Simulation summary

HSE06 on r2SCAN+rVV10 geometries predicts that a parallel heterobilayer of MgBr₂ on ZrSe₂ with AbC BcA stacking (bottom-up stacking notation, uppercase anions, strained into a commensurate 1×1 cell) (remark: not checked against measurements) has a valence-band maximum (VBM) at Γ vs. vacuum above the slab of -6.162 eV, a layer-resolved VBM weight (layer 1, numbered bottom to top) of 100 %, a layer-resolved VBM weight (layer 2, numbered bottom to top) of 0.00 %, a M-point conduction-band minimum (CBM) measured from the upper-surface vacuum level of -4.932 eV, a wavefunction weight on layer 1 from the bottom at the conduction band edge E_c of 100 % and a wavefunction weight on layer 2 from the bottom at the conduction band edge E_c of 0.00 %. rev-vdW-DF2 predicts that a 2-QL In₂S₃ film (α-In₂Se₃ prototype) with AbBcA–BaCcB stacking and an octahedral–octahedral interface (out-of-plane pressure of 2 GPa, stacking labeled bottom to top, anions in uppercase) (remark: not checked against measurements; a layer's own planes slip at some shifts, so it may keep its form only by symmetry) has a VBM relative to the vacuum level above of -5.431 eV and a CBM vs. vacuum (top surface) of -4.722 eV.